First-principles data

We ran PBEsol on V2In in I4/mmm and found that its electronic density of states near the Fermi level (within about 0.4 eV) is 0.875 states/eV per atom, its G_VRH is 90.76 GPa, its VRH Young's modulus is 225.9 GPa, its elastic stiffness coefficient c11 is 246.6 GPa, its elastic stiffness coefficient c12 is 120.1 GPa and its elastic stiffness coefficient c13 is 94.90 GPa.

When the neutral Ba vacancy (V_Ba) in double perovskite Ba2LiOsO6 (calculated in a cell of 40 atoms) is calculated with r2SCAN, the electronic density of states near the Fermi level (within about 0.4 eV) is 0.431 states/eV per atom.